Computed values

At the DFT-r2SCAN level, interstitial Cl diffusion in HfC (space group Fm-3m, no. 225) (stable configuration: substitutional Cl on the C sublattice plus the ejected C atom) (remark: not checked against measurements; a lower path may have been missed) shows a migration barrier for diffusion in three dimensions (without zero-point energy) of 5.41 eV and a migration barrier for diffusion in three dimensions (with zero-point energy) of 5.41 eV. According to PBEsol on rescaled r²SCAN geometries, interstitial Br diffusion in Al3Ti (space group I4/mmm, no. 139) (stable configuration: substitutional Br on the Al sublattice plus the ejected Al atom) (remark: not checked against measurements) has a migration barrier for diffusion in three dimensions (without zero-point energy) of 1.22 eV and a migration barrier for diffusion in three dimensions (with zero-point energy from r2SCAN) of 1.22 eV. At the r²SCAN+rVV10 on rescaled r²SCAN geometries level, interstitial C diffusion in HfB2 (space group P6/mmm, no. 191) (remark: not checked against measurements) shows a migration barrier for diffusion in three dimensions (without zero-point energy) of 2.17 eV and a migration barrier for diffusion in three dimensions (with zero-point energy from r2SCAN) of 2.12 eV. According to RPBE on rescaled r²SCAN geometries, interstitial N diffusion in Mo3Si (space group Pm-3n, no. 223) (remark: not checked against measurements) has a migration barrier for diffusion in three dimensions (without zero-point energy) of 0.65 eV and a migration barrier for diffusion in three dimensions (with zero-point energy from r2SCAN) of 0.62 eV. According to DFT-r2SCAN, interstitial Br diffusion in Ta (space group Im-3m, no. 229) (remark: not checked against measurements) has a migration barrier for diffusion in three dimensions (without zero-point energy) of 0.70 eV and a migration barrier for diffusion in three dimensions (with zero-point energy) of 0.68 eV. At the RPBE level, interstitial S diffusion in Co (space group P6_3/mmc, no. 194) (ferromagnetically ordered) (remark: not checked against measurements) shows a migration barrier for diffusion in three dimensions (without zero-point energy) of 0.80 eV and a migration barrier for diffusion in three dimensions (with zero-point energy) of 0.79 eV. According to PBEsol on rescaled r²SCAN geometries, B migration by the interstitial mechanism in ScAl (space group Pm-3m) (remark: not checked against measurements; the whole cell distorts at a saddle, so it may depend much on the cell's size) has a migration barrier for diffusion in three dimensions (without zero-point energy) of 0.66 eV and a migration barrier for diffusion in three dimensions (with zero-point energy from r2SCAN) of 0.61 eV. At the DFT-r2SCAN level, interstitial O diffusion in W2C (space group P-31m, no. 162) (remark: not checked against measurements) shows a migration barrier for diffusion in three dimensions (without zero-point energy) of 2.03 eV and a migration barrier for diffusion in three dimensions (with zero-point energy) of 2.02 eV. At the DFT-r2SCAN level, interstitial Ar diffusion in AlRh (space group Pm-3m, no. 221) (remark: not checked against measurements; the small cell strains the interstitial, raising its energy; the small cell strains the saddle, raising its energy; a lower path may have been missed) shows a migration barrier for diffusion in three dimensions (without zero-point energy) of 0.25 eV and a migration barrier for diffusion in three dimensions (with zero-point energy) of 0.23 eV. At the DFT-r2SCAN level, interstitial Cl diffusion in Ti2N (space group P4_2/mnm, no. 136) (stable configuration: substitutional Cl on the N sublattice plus the ejected N atom) (remark: not checked against measurements; the lowest interstitial has a host atom off its site, which may take a high barrier to reach; in the undisturbed crystal it would dissolve less, bind to vacancies more strongly and perhaps move faster; reaching this path from the most stable site may cost more) shows a migration barrier for diffusion in three dimensions (without zero-point energy) of 2.74 eV and a migration barrier for diffusion in three dimensions (with zero-point energy) of 2.74 eV. According to PBEsol on rescaled r²SCAN geometries, Cl migration by the interstitial mechanism in Mo2C (space group Pbcn) (remark: not checked against measurements; the lowest interstitial has a host atom off its site, which may take a high barrier to reach; in the undisturbed crystal it would dissolve less, bind to vacancies more strongly and perhaps move faster; the small cell strains the saddle, raising its energy; reaching this path from the most stable site may cost more) has a migration barrier for diffusion in three dimensions (without zero-point energy) of 2.58 eV and a migration barrier for diffusion in three dimensions (with zero-point energy from r2SCAN) of 2.58 eV. At the RPBE on rescaled r²SCAN geometries level, interstitial S diffusion in Ni2Si (space group Pnma, no. 62) (remark: not checked against measurements; the small cell strains the interstitial, raising its energy; the small cell strains the saddle, raising its energy; an unconverged hop may be higher) shows a migration barrier for diffusion in three dimensions (without zero-point energy) of 0.48 eV and a migration barrier for diffusion in three dimensions (with zero-point energy from r2SCAN) of 0.47 eV. At the RPBE on rescaled r²SCAN geometries level, B migration by the interstitial mechanism in MoN (space group Pnma) (at rest B takes a site of N and pushes that atom out) (remark: not checked against measurements) shows a migration barrier for diffusion in three dimensions (without zero-point energy) of 2.37 eV and a migration barrier for diffusion in three dimensions (with zero-point energy from r2SCAN) of 2.34 eV. At the r²SCAN+rVV10 on rescaled r²SCAN geometries level, interstitial Cl diffusion in TaB2 (space group P6/mmm, no. 191) (remark: not checked against measurements; the real crystal is probably full of vacancies, unlike this ideal one; the small cell strains the interstitial, raising its energy; the small cell strains the saddle, raising its energy) shows a migration barrier for diffusion in three dimensions (without zero-point energy) of 1.07 eV and a migration barrier for diffusion in three dimensions (with zero-point energy from r2SCAN) of 1.05 eV. At the DFT-r2SCAN level, N migration by the interstitial mechanism in PtAl2 (space group Fm-3m) (remark: not checked against measurements; the lowest interstitial has a host atom off its site, which may take a high barrier to reach; in the undisturbed crystal it would dissolve less, bind to vacancies much more strongly and perhaps move faster) shows a migration barrier for diffusion in three dimensions (without zero-point energy) of 1.42 eV and a migration barrier for diffusion in three dimensions (with zero-point energy) of 1.40 eV. At the DFT-r2SCAN level, interstitial P diffusion in RhSi (space group Pnma, no. 62) (stable configuration: substitutional P on the Si sublattice plus the ejected Si atom) (remark: not checked against measurements; the lowest interstitial has a host atom off its site, which may take a high barrier to reach; in the undisturbed crystal it would dissolve less, bind to vacancies more strongly and perhaps move faster; one hop wasn't confirmed by a DFT saddle, so a barrier may be higher; reaching this path from the most stable site may cost more) shows a migration barrier for diffusion in three dimensions (without zero-point energy) of 1.34 eV and a migration barrier for diffusion in three dimensions (with zero-point energy) of 1.34 eV.